Simulation summary

| compound | symmetry | method | result |
|---|---|---|---|
| Tl3TeS3 | C2/m | r2SCAN+rVV10 | minimum Te–S interatomic distance 2.39 Å; minimum Tl–S interatomic distance 2.80 Å |
| Ce5CuSn3 | P63/mcm, hexagonal | r2SCAN | μ_0M_s 0.31 T; spin polarization at the Fermi level 92 % |